Calculated properties

formula & symmetry & functional & enthalpy of formation [eV per atom] \\
\hline
FeYSi & P4/nmm & r²SCAN & -0.5 \\
WCrO$_6$ & P-1 & r2SCAN+U+rVV10 & -1.7 \\
Be5Te4Se & I-4 & HSEsol & -0.6 \\
NiBi$_2$O$_4$ & P4/ncc & r2SCAN+rVV10 & -1.3 \\
MoAlZnO$_4$ & P-4m2 & r²SCAN & -2.4 \\
InBiO$_4$ & P2/c & r2SCAN+rVV10 & -1.4 \\
Sc$_4$NaAs$_2$Te$_3$ & P6$_3$/mmc & r²SCAN & -1.5 \\
Sn$_3$Mo$_4$Zr$_8$CaB$_{20}$ & P-3m1 & r²SCAN & -0.8 \\
GeNb$_2$Te$_4$ & P2$_1$/c & r2SCAN+rVV10 & -0.6 \\
LaCu3Ti4O12 & Immm & HSE & -2.5 \\
Y7Cu15ZnTaO32 & P1 & r2SCAN+U & -2.0 \\
tetragonal KBaCrO₃I & P4/nmm & r2SCAN+rVV10 & -2.1 \\
Ti$_{24}$Ge$_5$N$_{21}$ & P3m1 & r²SCAN & -1.7 \\
Ag3SbO4 & P2/c & r²SCAN & -0.8 \\
Co$_7$SrF$_{16}$ & Fm-3m & HSE & -2.6 \\
Be$_2$MgF$_6$ & I4/mmm & HSE & -3.5 \\
Pt12Si5P & P4/mmm & r²SCAN & -0.7 \\
SnFeHf & P6$_3$mc & r²SCAN & -0.2 \\
Nb$_3$HfS$_2$ & Pmma & r2SCAN+rVV10 & -0.9 \\
InMgAgS$_3$ & Cc & HSEsol & -0.9 \\
NbBiNaCs$_4$O$_3$ & Cmc2$_1$ & r2SCAN+rVV10 & -1.5 \\
GeSi4 & R3m & HSE06+D3 & 0.0 \\
Ga$_2$Ni$_2$Ge & P6$_3$/mmc & r²SCAN & -0.2 \\
Ni$_4$B$_2$P & Pnma & r²SCAN & -0.3 \\
Cu3AuS2 & R-3m & HSE & -0.2 \\
SbAsSeS$_2$ & P2$_1$/c & r2SCAN+D4 & -0.2 \\
SrB$_2$O$_3$F$_2$ & P2$_1$ & r²SCAN & -3.2 \\
AlInTl$_2$P$_4$ & I-4 & r2SCAN+rVV10 & -0.2 \\
Mn2Co5Ir13 & P4/mmm & r²SCAN & -0.1 \\
Mo$_2$HgTe$_4$ & P-3m1 & r2SCAN+rVV10 & -0.2 \\
Cr19O48 & P-1 & r2SCAN+U & -1.7 \\
YPb$_2$SbO$_6$ & C2 & r²SCAN & -2.1 \\